Calculated properties

- diffusion of B along the Σ9 (221)[1-10] symmetric tilt grain boundary of fcc Rh: DFT-r2SCAN (remark: this method missed its lab check) segregation energy relative to the most stable site in bulk Rh (negative = favourable) -1.08 eV
- the reaction Ni(Me-amd)2* → Ni(CH3NC(CH3)NCH2)(Me-amd)* + H* on Al/Ni-terminated NiAl(110) precovered with 5.5 C2H5 per nm², 1.64 nm² cell, Me-amd: N,N'-dimethylacetamidinate: harmonic transition-state theory on optB88-vdW//rev-vdW-DF2 (remark: the same calculation in rev-vdW-DF2 missed its lab check on clean surfaces' barriers; the barrier may be far too high, as the path may not begin at the reactant's lowest pose; counts from the reactant's rearranged layer; the top may be too high, as its layer is in a higher form than the reactant's; the search may have missed a lower arrangement of the layer; getting through the layer probably has a higher barrier; may be too fast, as any rise to the separated fragments isn't counted) base-10 logarithm of the reaction probability per incident gas molecule at 300 °C, if not blocked by the layer -17.5
- hexagonal Ta5N6 (P6_3/mcm), Mg_Ta, energetically preferred site among the inequivalent ones: PBEsol on r2SCAN geometries (remark: not checked against measurements) defect formation energy of dissolved Mg, chemical potentials fixed by bulk Mg and bulk Ta -0.86 eV
- hydroxylated (101) face of α-cristobalite SiO2 with 4.9 OH nm⁻² present as single silanols, band of the O-H stretch of hydrogen-bonded OH bonded to Si (one mode per cell) at the reacting site after the step O-Hf(C5H5)(NMe2)(OH)* + H2O → O-Hf(C5H5)(OH)2* + HNMe2 (earlier: HfCp(NMe2)3 binds at O-H and loses NMe2 as HNMe2, then H2O replaces the grafted group's NMe2 with OH, releasing HNMe2), cell area 1.6 nm²: rev-vdW-DF2 (remark: not checked against measurements; the product may have lower forms) per-cell infrared absorption intensity for light polarized normal to the surface 190 km/mol
- In2O3 with an amorphous structure, In atom (with a share of the trapped electrons; neighbours O at 2.08, 2.13, 2.17 and 2.59 Å; nearest metal In at 2.89 Å; 1.43 Å from the defect) at an O vacancy with one H 3.3 Å away (charge -1; as H on metal; the missing O was bonded to 3 In; the metals nearest to the vacant site are In at 1.4 Å, In at 1.9 Å, In at 2.3 Å, In at 3.1 Å and In at 3.8 Å): HSE06 ΔSCF on r2SCAN geometries (remark: not checked against measurements; a learned potential made the glass; metals trap two of the electrons, and in HSE06 such forms are almost never as stable as charge +1; without the cell's charged background, about 0.2 eV higher per unit of positive charge) core-electron binding energy shift ΔCEBE of In 3d from the In mean in the defect-free film -0.08 eV
- AlH(CH3)Cl adsorbed on Al/Cu-terminated η2-CuAl(001) (axes b < c < a): rev-vdW-DF2 d_Al–Cl of the adsorbed species 2.35 Å, d_Al–H of the adsorbed species 1.77 Å
- Ge(100)-(2×1) passivated with one H per dimer atom, in which 0.8 H/nm² have been swapped for Br, 1.28 nm² surface cell: r2SCAN+rVV10 mean Bader charge before modification of surface Ge bonded to 1 Br of the added atoms 0.31 e, mean Bader charge of surface Ge bonded to 1 added Br, after modification 0.37 e, dbb(Ge–Ge), mean over intact back bonds, before modification, surface Ge bonded to 1 added Br 2.463 Å, ⟨d(Ge–Ge)⟩ of the intact back bonds after modification for surface Ge bonded to 1 of the added Br atoms 2.468 Å
- gaseous GaMe2(OAc), name: (acetato)dimethylgallium: binary-encounter-Bethe (BEB) theory on Hartree-Fock orbitals with an ωB97M-V threshold (remark: this method missed its lab check) maximum total EI cross section 15.2 Å²